First-principles data

AlCu7 (Fm-3m), (110) face, outermost layer Cu3Al, subsurface 4 Cu | DFT (r2SCAN) | work function φ: 4.25 eV
LaRuBN (P4/nmm), (110) surface, ending in Ru over LaBN | DFT (r2SCAN) | work function φ: 3.38 eV
As2Co2Sr (I4/mmm), (103) face, outermost layer Co, subsurface As | DFT (r2SCAN) | work function φ: 3.67 eV
Sc5Si2Te (I4/mcm), (001) face, outermost layer half a plane of Te, subsurface 2 Sc | DFT (r2SCAN) | work function φ: 3.60 eV
BaP2Pd2Sr (P-3m1), (0001) face, outermost layer half a plane of Ba, subsurface PdP | DFT (r2SCAN) | work function φ: 1.37 eV
Ca5Sr4 (I4/mmm), (101) face, outermost layer SrCa2, subsurface Sr2Ca | DFT (r2SCAN) | work function φ: 2.64 eV
AuClTe2 (Cmcm), (010) face, outermost layer Cl, subsurface 2 Te | r²SCAN+rVV10 | work function φ: 5.03 eV
Cr2Mn3Te8 (P-3m1), (10-11) face, outermost layer 2 Te, subsurface Mn2Cr | r²SCAN+rVV10 | work function φ: 5.05 eV
C14 TiZn2, (0001) face, outermost layer 3 Zn, subsurface Ti | DFT (r2SCAN) | work function φ: 4.69 eV
Nb3NiSe6 (P6322), (10-11) face, outermost layer Se, subsurface Se, Nb, Se, Se, Nb, Se, Se, Nb, Se and Ni | DFT (r2SCAN) | work function φ: 5.06 eV
hexagonal Mn5Si3 (P63/mcm), (10-11) surface, ending in MnSi over MnSi and MnSi | DFT (r2SCAN) | work function φ: 4.37 eV
Ir2Nb5Ti (P-4m2), (100) face, outermost layer Nb, subsurface TiNbIr | DFT (r2SCAN) | work function φ: 3.74 eV
NpP (Fm-3m), (111) surface, ending in half a plane of P over Np | DFT (r2SCAN) | work function φ: 4.71 eV
Al10Mn (Fd-3m), (111) face, outermost layer 6 Al, subsurface 3 Al | DFT (r2SCAN) | work function φ: 4.09 eV
SSc3Se2 (Immm), (010) face, outermost layer SSc3Se2, subsurface SSc3Se2 | DFT (r2SCAN) | work function φ: 2.93 eV
B4Ti3W (Pm), (012) face, outermost layer 2 B, subsurface TiW | DFT (r2SCAN) | work function φ: 4.43 eV